Calculated properties

As4 Ge1 V1 Zn2 (space group I-42m, no. 121) (fixed Zn2GeSiAs4 cell) was studied in PBEsol+DMFT, where its calculated band-gap energy equals 0.00 eV. Br1 Cl1 F1 H3 Pb1 (space group Pnma, no. 62) (fixed SnH3BrClF cell) was studied in HISS, where its electron effective mass equals 1.41 m_e. Ni2 Si3 W1 (space group Pmc21, no. 26) was studied in PBEsol+DMFT, where its largest local d moment surviving at long times in the paramagnet equals 0.033 μB, its maximum short-time (τ = 0) d-shell moment equals 0.982 μB and its quasiparticle mass enhancement factor m*/mb equals 1.081. Al1 Sb1 (space group Cmcm, no. 63) was studied in GGA-PBEsol, where its lowest q = 0 optical phonon frequency ν_opt (minus sign if imaginary) equals 64.77 1/cm. Within optB86b-vdW, Au3 Zn1 (space group Immm, no. 71) (fixed Au3Al cell) is found to have a calculated band-gap energy of 0.00 eV. Within r2SCAN+D3(BJ), Br2 C1 Se4 (space group Pna21, no. 33) (-0.75% strain applied along the [010] axis) (remark: doubtful: it relaxed to a cell whose proportions differ from the given one's by over 8%) is found to have an electron effective mass of 0.52 m_e. Ca1 O8 Sb2 Sn1 (space group C2/m, no. 12) was studied in GGA-PBEsol (remark: doubtful: it relaxed to a cell whose proportions differ from the given one's by over 8%), where its volume equals 12.6 Å3/atom. Within r2SCAN meta-GGA, Cu2 O5 Zn3 (space group Immm, no. 71) is found to have a volume of 10.1 Å3/atom.